First-principles data

Formula; Space group; Theory; Cell volume per atom [Å³ per atom]
Ba2AgAuSb2; P-6m2; r2SCAN+rVV10; 30.9
Cs2CeNp2S6; C2/m; r2SCAN+rVV10; 32.8
ScNiRuIn; Pmmm; r2SCAN meta-GGA; 15.7
Ca2Zn6In; P-3m1; r2SCAN meta-GGA; 19.4